According to DFT (PBEsol), monoclinic AlInO6Sc2 [Cm, No. 8] has an average volume per atom of 11.1 Å^3/atom.

At the DFT (PBE) level, CdNiS2 [P3m1] shows a C44 of 10.72 GPa, a largest on-site spin moment of 0.886 Bohr magnetons and a Hill-averaged Poisson ratio of 0.377.

At the AM05 level, a neutral Li interstitial in Mg2AlInP2O10 [P21] (32-atom cell, from the pure elements) (remark: doubtful: it includes the strain energy of another functional's geometry) shows a formation enthalpy of -0.11 eV.

At the RPBE level, the neutral Li interstitial (Li_i) in hexagonal Mo3S8W [P-6m2, No. 187] (48-site supercell, all Δμ = 0 relative to the elemental phases) (remark: doubtful: it includes the strain energy of another functional's geometry) shows a formation enthalpy of -0.03 eV.

According to PBE+D3(BJ), an ultrathin sheet of rhombohedral CdCl2 [R-3m, No. 166] (1 layer thick) (remark: doubtful) has a directionally averaged hole effective mass (harmonic mean) of 1.112 m_e.

At the revTPSS level, neutral Sb on the Bi site (Sb_Bi) in rhombohedral BiSbTe3 [R3m, No. 160] (35-site supercell, all Δμ = 0 relative to the elemental phases) (remark: doubtful: it includes the strain energy of another functional's geometry) shows a formation enthalpy of 0.27 eV.

According to DFT (PBE), neutral Se on the S site (Se_S) (site 1 of 3) in monoclinic In4S5Se [C2, No. 5] (40-site supercell, all Δμ = 0 relative to the elemental phases) (remark: doubtful: it includes the strain energy of another functional's geometry) has a formation enthalpy of 0.28 eV.

According to LAK, the (11-20) surface plane of rhombohedral Cd2S3Se2Zn3 [R3m, No. 160] (5.9 Å thick film) (remark: doubtful: it includes the strain energy of another functional's geometry) has a surface formation energy of 0.47 J/m².

At the DFT (PBEsol) level, monoclinic LaO3Y [P2_1/m, No. 11] shows a theoretical smallest direct gap of 4.107 eV.

According to rVV10, the (110) surface plane of rock-salt LaTe [Fm-3m, No. 225] (6.8 Å thick film) has a work function of 3.00 eV.

At the DFT (PBEsol) level, an In substitutional on Si (In_Si) (site 1 of 2) in tetragonal O8ScSi2Ta [I-4m2, No. 119] (1 out of 6) shows a substitution energy E_sub of 8.33 eV.

At the rev-vdW-DF2 level, an ultrathin sheet of rhombohedral C4PbSi4Sn [R3m, No. 160] (2L) shows a cleaving energy of 0.51 J/m².

According to DFT-LDA, neutral Sn on the Ge site (Sn_Ge) in cubic Ge4Si3Sn [P-43m, No. 215] (32-atom host supercell) has a mean radial displacement of the defect's first coordination shell (positive outward) of 0.127 Å and a largest displacement of a host atom of 0.131 Å.

At the DFT-LDA level, orthorhombic CoSiTi [Pnma, No. 62] (remark: doubtful: it includes the strain energy of another functional's geometry) shows a ΔEf of -0.85 eV atom⁻¹.

At the PBE+D3(BJ) level, an ultrathin sheet of orthorhombic O4Sn3Zn [Amm2, No. 38] (1 layer thick) shows a cleaving energy of 0.43 J/m².

At the HSE06@PBE level, monoclinic ClF4Ge4N [Cm, No. 8] shows a theoretical band gap of 3.56 eV.